Calculated properties

## Ga₂TeSe (space group P3̄m1), nanosheet, layer number N = 1
PBE0@PBE results
remark: doubtful
ionization potential (IP): 5.82 eV

## Ga₂SeS (space group P6₃mc), nanosheet, 2-layer slab
PBE+D3(BJ) results
remark: doubtful
ionization potential (IP): 5.98 eV

## tetragonal gamma-LiAlO₂(001) surface, film thickness 9.4 Å
LAK results
ionization potential (IP): 6.67 eV

## ZrTiSeS2O3, sheet
DFT-PBEsol results
ionization potential (IP): 4.99 eV

## InGaSe2 (space group R3m), sheet, 3 layers
DFT (LDA) results
remark: doubtful
ionization potential (IP): 5.37 eV

## CdCl2-type CoCl₂ (space group R3̄m), nanosheet, 3-layer slab
r2SCAN+rVV10 results
ionization potential (IP): 6.87 eV

## ScSbSTe₂ (space group Cm), nanosheet, layer number N = 1
PBE+D3(BJ) results
remark: doubtful
ionization potential (IP): 5.00 eV

## GeSb₂Te₄ (space group R3m), nanosheet, layer number N = 1
DFT-HSE06 results
remark: doubtful
ionization potential (IP): 4.71 eV

## orthorhombic Bi2Se3 (space group Pnma), sheet, 1 layer
r2SCAN+D4 results
ionization potential (IP): 5.80 eV

## ZnS (space group R3m), (11-20) surface, 5.8 Å film
PBEsol+D3(BJ) results
ionization potential (IP): 6.05 eV
measured: ZnS (phase not stated): ionisation energy 7.5 eV

## Sb₄SSeTe₄, nanosheet
DFT-PBEsol results
remark: doubtful
ionization potential (IP): 5.58 eV

## orthorhombic tridymite (SiO2) (space group C2221), (110) surface, 13.0 Å film
HSE06@PBE results
ionization potential (IP): 7.82 eV
measured: SiO2 (amorphous): ionisation energy 9.4 eV

## W₂MoS₆ (tungsten molybdenum sulfide) (space group Cm), nanosheet, layer number N = 1
HSE06@PBE results
ionization potential (IP): 5.96 eV

## α-As₂Te₃(100) surface (space group C2/m), film thickness 20.9 Å
DFT-PBEsol results
ionization potential (IP): 4.85 eV

## SnP2S6 (space group R3), sheet, 1 layer
PBE+D3(BJ) results
ionization potential (IP): 6.19 eV

## BiSbTe₃ (space group C2/m), nanosheet, layer number N = 1
PBEsol+D3 results
ionization potential (IP): 5.00 eV